Computed values

We ran r²SCAN+U on the perovskite TlCrO3 (100) surface (terminated by 2 O, with TlO beneath) and found that its local magnetic moment of the topmost Cr atoms is 2.28 Bohr magnetons.